crystal	case	method	remark	E_vac(P+ face) − E_vac(P− face) [eV]
unsupported 8-cation-layer (011) slab cleaved from ferroelectric o-Hf₀.₅Zr₀.₅O₂ (Pca21)	polar axis c, Hf and Zr in alternate planes, with 3 × (O replaced by NH) on each face per 37 Å² cell	PBEsol on r2SCAN+rVV10 geometries	not checked against measurements; it may have no barrier to the lower form; sensitive to the arrangement of H; only metastable	-0.56
a free-standing (011) film of 5 cation layers cut from polar orthorhombic (Pca21) HfO2	polar axis c, bare	r2SCAN on r2SCAN+rVV10 geometries	not checked against measurements; it may have no barrier to the lower form; only metastable	-1.55